Simulation summary

* HfMoO4 in Cmmm, (100) surface, 10.0 Å film: HSE density of states within about 0.2 eV of the Fermi level 0.092 states/eV per atom, spin polarisation near the Fermi level 99.91 %, largest spin moment on one atom 1.544 μB